Computed values

[DFT (r2SCAN)] orthorhombic La2Au5Al5 [Pmmm]: Im ε_inter at ħω = 3 eV = 11, Im ε_inter at ħω = 5 eV = 7.1
[DFT (r2SCAN)] monoclinic Hf2ZrTaN4 [P2/m]: C_abs/V of a small sphere in water (400–700 nm) = 33 μm²/μm³, C_abs/V of a small sphere in water (700–1350 nm) = 1.1 μm²/μm³
[DFT (r2SCAN)] hexagonal Nd3Ni13B2 [P6/mmm]: maximum sphere-projected spin moment m_s without 4f moments = 0.49 μ_B
[DFT (r2SCAN)] rhombohedral Sc3Pd4Cu [R-3m]: average volume per atom = 16.6 Å³ per atom
[r2SCAN+U shifted to the HSE06 gap] triclinic Na2FeO3 [P-1]: principal refractive index at 589 nm (axis inclined 53° to c) = 2.02, principal refractive index at 589 nm (axis inclined 43° to c) = 2.53, refractive index at 589 nm in a direction 29° from the a axis = 2.86
[hybrid DFT (HSE06)] orthorhombic Ca3GaN3 [Cmce]: calculated band gap = 3.34 eV
[r2SCAN+rVV10] RbYHgS3 [Cmcm]: energy above the convex hull = 33 meV atom⁻¹, cohesive energy of the solid = 4.03 eV atom⁻¹, crystal density = 4.91 g/cm3, E_form (SOC) = -1.511 eV atom⁻¹
[DFT (r2SCAN)] orthorhombic MgRu6Si5 [Immm]: C_abs/V of a small sphere in water (400–700 nm) = 9.0 μm²/μm³, C_abs/V of a small sphere in water (700–1350 nm) = 13 μm²/μm³
[r2SCAN+rVV10] Tl3CeY2Se6 [C2/m]: E(VB) − E(VB−1) in the spin channel of the valence-band maximum = 0.48 eV, energy spacing ΔE between the α- and β-spin valence-band tops = 0.43 eV
[DFT (r2SCAN)] orthorhombic Sc2PtAs [Amm2]: average volume per atom = 19.0 Å³ per atom
[DFT (r2SCAN)] orthorhombic TiMnAs [Pnma]: 3d-projected local density of states at the Fermi level per eV per titanium atom = 0.38, 3d-projected local density of states at the Fermi level per eV per manganese atom = 0.30, 4s-projected local density of states at the Fermi level per eV per arsenic atom = 0.004, 4p-projected local density of states at the Fermi level per eV per arsenic atom = 0.031
[DFT (r2SCAN)] monoclinic Zn2InO2(PO4) [C2/c]: electron eff. mass (12° off the (100) normal) = 0.34 mₑ, electron effective mass perpendicular to that direction = 0.36 mₑ
[r2SCAN+rVV10] monoclinic (ClO2)BF4 [Cc]: hydrostatic pressure coefficient of the energy gap = 56.6 meV/GPa, calculated hydrostatic deformation potential of the gap (dE_g/dlnV) = -1.01 eV, calculated direct-gap volume deformation potential a_V = -1.01 eV, bulk modulus = 17.9 GPa
[r2SCAN+rVV10] rhombohedral KAcS2 [R-3m]: calculated band gap = 3.18 eV
[DFT (r2SCAN)] tetragonal BaRu2AsP [I4mm]: E_f = -0.95 eV atom⁻¹
[DFT (r2SCAN)] HfPtZn2 [Cmcm]: Hf 5d orbital occupancy per atom = 3.3, barycentre of the filled part of the Hf 5d band referenced to the Fermi energy = -2.73 eV, Pt 5d orbital occupancy per atom = 9.0, barycentre of the filled part of the Pt 5d band referenced to the Fermi energy = -4.07 eV, Zn 3d orbital occupancy per atom = 10, barycentre of the filled part of the Zn 3d band referenced to the Fermi energy = -7.56 eV